Calculated properties

- CuAu-ordered GaAs<sub>0.5</sub>P<sub>0.5</sub> [P-4m2, #115], (001) in-plane biaxial strain of +1%: SevenNet-l3i5 (machine-learned potential) volume 22 Å³/atom